- rhombohedral Co3Zn2 (R-3m): r2SCAN Drude plasma energy ħΩ_p 4.27 eV, square root of the mean-square Fermi velocity 3.86 ×10⁵ m/s, ρλ 11.4 ×10⁻¹⁶ Ω m², minimum plasma frequency 4.27 eV, largest intraband plasma frequency 4.28 eV, ρ × λ (best axis) 11.0 ×10⁻¹⁶ Ω m²
- cubic Sr2MgFeO6 (Fm-3m): r2SCAN+U Drude plasma energy ħΩ_p 2.10 eV, square root of the mean-square Fermi velocity 2.69 ×10⁵ m/s, ρλ 31.6 ×10⁻¹⁶ Ω m², current spin polarisation P -100 %
- orthorhombic Pa2Se4Cl (Ima2): r2SCAN+rVV10 Drude plasma energy ħΩ_p 0.33 eV, square root of the mean-square Fermi velocity 0.78 ×10⁵ m/s, ρλ 400 ×10⁻¹⁶ Ω m², minimum plasma frequency 0.21 eV, largest intraband plasma frequency 0.45 eV, ρ × λ (best axis) 274 ×10⁻¹⁶ Ω m²
- cubic La12Ni6Si (Im-3): r2SCAN Drude plasma energy ħΩ_p 1.98 eV, square root of the mean-square Fermi velocity 2.00 ×10⁵ m/s, ρλ 27.5 ×10⁻¹⁶ Ω m²
- monoclinic La3NTeSe (P2_1/m): r2SCAN+rVV10 Drude plasma energy ħΩ_p 1.45 eV, square root of the mean-square Fermi velocity 2.71 ×10⁵ m/s, ρλ 67.8 ×10⁻¹⁶ Ω m², minimum plasma frequency 1.12 eV, largest intraband plasma frequency 1.77 eV, ρ × λ (best axis) 47.4 ×10⁻¹⁶ Ω m²
- tetragonal LaAg4Al8 (I4/mmm): r2SCAN Drude plasma energy ħΩ_p 4.52 eV, square root of the mean-square Fermi velocity 7.11 ×10⁵ m/s, ρλ 18.3 ×10⁻¹⁶ Ω m², minimum plasma frequency 4.45 eV, largest intraband plasma frequency 4.67 eV, ρ × λ (best axis) 17.1 ×10⁻¹⁶ Ω m²
- monoclinic LiGd2IrO6 (P2_1/c): r2SCAN Drude plasma energy ħΩ_p 0.23 eV, square root of the mean-square Fermi velocity 0.82 ×10⁵ m/s, ρλ 853 ×10⁻¹⁶ Ω m², minimum plasma frequency 0.16 eV, largest intraband plasma frequency 0.29 eV, ρ × λ (best axis) 579 ×10⁻¹⁶ Ω m²
- tetragonal ZrRuIr2 (P4/mmm): r2SCAN Drude plasma energy ħΩ_p 6.76 eV, square root of the mean-square Fermi velocity 5.21 ×10⁵ m/s, ρλ 6.22 ×10⁻¹⁶ Ω m², minimum plasma frequency 6.73 eV, largest intraband plasma frequency 6.78 eV, ρ × λ (best axis) 6.17 ×10⁻¹⁶ Ω m²
- hexagonal Lu5Tl3 (P6_3/mcm): r2SCAN Drude plasma energy ħΩ_p 1.95 eV, square root of the mean-square Fermi velocity 1.97 ×10⁵ m/s, ρλ 29.7 ×10⁻¹⁶ Ω m², minimum plasma frequency 1.92 eV, largest intraband plasma frequency 2.00 eV, ρ × λ (best axis) 28.5 ×10⁻¹⁶ Ω m²
- hexagonal In2Nb3Se4S2 (P-6m2): r2SCAN+rVV10 Drude plasma energy ħΩ_p 2.00 eV, square root of the mean-square Fermi velocity 3.20 ×10⁵ m/s, ρλ 41.3 ×10⁻¹⁶ Ω m², minimum plasma frequency 1.12 eV, largest intraband plasma frequency 2.32 eV, ρ × λ (best axis) 31.2 ×10⁻¹⁶ Ω m²
- rhombohedral Tl6TaCl12 (R-3): r2SCAN+rVV10 Drude plasma energy ħΩ_p 0.95 eV, square root of the mean-square Fermi velocity 1.26 ×10⁵ m/s, ρλ 74.5 ×10⁻¹⁶ Ω m², minimum plasma frequency 0.22 eV, largest intraband plasma frequency 1.15 eV, ρ × λ (best axis) 50.9 ×10⁻¹⁶ Ω m²
- tetragonal La3Mg2Ag (P4/mmm): r2SCAN Drude plasma energy ħΩ_p 3.25 eV, square root of the mean-square Fermi velocity 3.98 ×10⁵ m/s, ρλ 21.9 ×10⁻¹⁶ Ω m², minimum plasma frequency 2.99 eV, largest intraband plasma frequency 3.37 eV, ρ × λ (best axis) 19.7 ×10⁻¹⁶ Ω m²
- Mn2Rh3Ir2 (C2/m): r2SCAN Drude plasma energy ħΩ_p 3.25 eV, square root of the mean-square Fermi velocity 2.54 ×10⁵ m/s, ρλ 13.0 ×10⁻¹⁶ Ω m², minimum plasma frequency 2.65 eV, largest intraband plasma frequency 3.52 eV, ρ × λ (best axis) 10.9 ×10⁻¹⁶ Ω m²
- Ca2Ge2Bi (Cmmm): r2SCAN+rVV10 Drude plasma energy ħΩ_p 4.37 eV, square root of the mean-square Fermi velocity 7.44 ×10⁵ m/s, ρλ 20.3 ×10⁻¹⁶ Ω m², minimum plasma frequency 4.07 eV, largest intraband plasma frequency 4.72 eV, ρ × λ (best axis) 17.7 ×10⁻¹⁶ Ω m²
- NbNi9Al2 (P4/mmm): r2SCAN Drude plasma energy ħΩ_p 2.48 eV, square root of the mean-square Fermi velocity 2.36 ×10⁵ m/s, ρλ 25.8 ×10⁻¹⁶ Ω m², minimum plasma frequency 2.13 eV, largest intraband plasma frequency 2.63 eV, ρ × λ (best axis) 22.5 ×10⁻¹⁶ Ω m²
- tetragonal Nb5Cr4Fe (P4/mmm): r2SCAN Drude plasma energy ħΩ_p 5.06 eV, square root of the mean-square Fermi velocity 4.56 ×10⁵ m/s, ρλ 9.74 ×10⁻¹⁶ Ω m², minimum plasma frequency 4.11 eV, largest intraband plasma frequency 5.47 eV, ρ × λ (best axis) 8.27 ×10⁻¹⁶ Ω m²